First-principles data

| crystal | symmetry | functional | remark | result | experiment |
|---|---|---|---|---|---|
| SnAg2Pd | Fm-3m, #225 | SevenNet-l3i5 (machine-learned potential) | doubtful: the cell is unstable against strain in DFT | C11 84.22 GPa; C12 110.2 GPa; C44 41.15 GPa | - |
| AgInTe2 | P-4m2 | PET-MAD-S 1.6 (machine-learned potential) | - | ΔE_f -0.37 eV atom⁻¹ | AgInTe2 (I-42d): formation enthalpy = -123 kJ/mol |